r2SCAN run on Fe4AgAl5 in P4/mmm, (001) facet, Ag-terminated, with Al beneath and, on the other side, Al-terminated, with Fe and Al beneath finished: γ_avg = 1.08 J/m^2, average of the principal surface stresses (mean of both faces, tension positive) = 2.0 N/m
r²SCAN+U run on Fe0.5Mn0.5SiO3 in P2_1/c, randomly substituted solid solution finished: ΔEf = -2.59 eV/atom
r2SCAN run on Ce0.05Zr0.95O2 in P2_1/c, randomly substituted solid solution finished: ΔEf = -3.73 eV/atom
DD-RSH-CAM run on AgIn2AsS2 in I-4m2, vacant Ag site (Va_Ag) finished: (-/0) defect level above the top of the valence band = 0.06 eV, (-/0) defect level below the bottom of the conduction band = 0.94 eV
r²SCAN with HSE06 band edges run on monoclinic SrAl2O4, Ti replacing Al (Ti_Al), site 2a at 0.27 0.65 0.2 finished: (0/+) defect level above the top of the valence band = 4.97 eV, (0/+) defect level below the bottom of the conduction band = 0.98 eV
DD-RSH-CAM run on ZnGa3ON3 in P1, C on N's site, site 1a at 0.49 0.5 0.19 finished: (-/0) defect level above the top of the valence band = 1.29 eV, (-/0) defect level below the bottom of the conduction band = 1.92 eV
r2SCAN run on Fe2InO4 in P2/c finished: energy above hull (E_hull) = 42 meV atom⁻¹, crystal binding energy relative to isolated atoms = 4.94 eV/atom, crystal density = 5.85 g/cm3
r²SCAN+rVV10 run on SnGeS3 in P2_1/c, (110) facet, Sn-terminated, with S beneath finished: outward shift δz of outer Sn atoms with respect to mid-slab = -0.43 angstrom
r²SCAN with HSE06 band edges run on orthorhombic LaGaO3 in Pnma, Nd replacing La (Nd_La), in the growth that favours it most (remark: further charges may be stable) finished: energy of defect formation with the Fermi level at the gap centre = 0.04 eV
r²SCAN+rVV10 run on Ag3TaTe4 in P-43m, (100) facet, terminated by a half-occupied layer of Ag, with 2 Te beneath finished: offset of the empty surface band minimum below the bulk CBM = 0.15 eV, mean of the two principal surface stresses (tension positive) = 0.1 N/m
r2SCAN run on Eu2PdH4 in Pnma, (010) facet, H-terminated, with Eu2PdH2 beneath finished: E_surf = 0.61 J/m^2
HSE06 run on monoclinic HfO2 in P21/c, Nb on Hf's site next to interstitial F (remark: Nb_Hf–F_i can rearrange into a lower defect) finished: total magnetisation (charge state +1) = 1 μ_B, total magnetisation (charge state 0) = 0 μ_B, total magnetisation (charge state -1) = 1 μ_B, total magnetisation (charge state -2) = 2 μ_B
HSE06 run on ZnInGaO4 in R3m, Pb replacing Zn (Pb_Zn) (remark: further charges may be stable) finished: ZPL (h⁺ capture at q = +1) = 1.99 eV, relaxation energy E_rel (hole capture, initial charge +1) = 1.00 eV, mean phonon energy Eph for capture of a hole by the +1 charge state = 63 meV, lower bound on the Huang–Rhys factor S for hole capture in charge state +1 = 15.8, classical activation energy for non-radiative capture of a hole by the defect with charge +1 = 0.24 eV, Eem (radiative h⁺ capture, initial charge +1) = 0.99 eV
r²SCAN+rVV10 run on Ag2SnTeS2 in Imm2, neutral vacant Ag site (Va_Ag), Ag-rich finished: ΔEf = 0.62 eV
r²SCAN+rVV10 with HSE06 band edges run on CsTmS2 in R-3m, Cs interstitial (Cs_i), in the growth that favours it most finished: charge-state +1 formation energy (EF at the VB maximum) = 1.03 eV, charge-state 0 formation energy (EF at the VB maximum) = 3.98 eV
r2SCAN run on Nowotny–Juza LiCdAs, (100) facet, terminated by a half-occupied layer of LiCd, with As beneath, from the bulk band edges finished: ionization energy = 3.53 eV
r2SCAN run on Ni3VTe2Se2 in Cmm2, (110) facet, terminated by a half-occupied layer of Ni, with Te beneath finished: outward shift δz of outer Ni atoms with respect to mid-slab = -2.64 angstrom
r2SCAN run on sphalerite ZnSe, Li–N defect pair (Li_Zn–N_Se) finished: (2-/-) defect level above the top of the valence band = 0.64 eV
r²SCAN+rVV10 with HSE06 band edges run on GeSi2As3 in C2/m, vacant Si site (Va_Si), site 4i at 0.26 0 0.71 (remark: further charges may be stable) finished: no-phonon line energy for electron trapping by the defect in charge state 0 = 0.72 eV, lattice reorganization energy λ (e⁻ capture, initial q = 0) = 0.13 eV, ⟨ħω⟩ (e⁻ capture, initial q = 0) = 19 meV, lower bound on the Huang–Rhys factor S for electron capture in charge state 0 = 7.0, classical electron capture barrier ΔEb (initial charge 0) = 0.65 eV, luminescence band maximum for radiative capture of an electron by the defect with charge 0 = 0.59 eV
r2SCAN run on NbPd2 in Immm, (110) facet, NbPd2-terminated, with NbPd2 beneath finished: E_surf = 1.96 J/m^2
r²SCAN with HSE06 band edges run on PdTiO4 in I4_1md, Ti interstitial (Ti_i) (remark: further charges may be stable) finished: full width at half maximum of the emission band at room temperature for hole capture at charge +2 = 0.40 eV
r²SCAN with HSE06 band edges run on α-quartz SiO2 in P3221, interstitial H, in the growth that favours it most finished: energy of defect formation with the Fermi level at the gap centre = 1.94 eV
r2SCAN run on Zn2SiO4 phase II, (101) facet, terminated by a half-occupied layer of Zn, with Zn and O beneath finished: occupied surface-state level above the bulk VBM = 0.31 eV, offset of the empty surface band minimum below the bulk CBM = 0.12 eV, mean of the two principal surface stresses (tension positive) = 0.5 N/m
r²SCAN+rVV10 run on Ge4Se3S in P-1 finished: energy above hull (E_hull) = 31 meV atom⁻¹, crystal binding energy relative to isolated atoms = 3.65 eV/atom, crystal density = 5.04 g/cm3